PBEsol+DMFT at 600 K with a fixed double counting gives Mn3Au in P4/mmm (double counting: fixed, kelvin: 600) a magnetic ions' share of the states at the poorer edge of the gap by DMFT, taken as 0 if there is no gap or a wide band sets it of 0.00 % and a mean lasting moment of the Mn atoms by DMFT of 3.70 μB.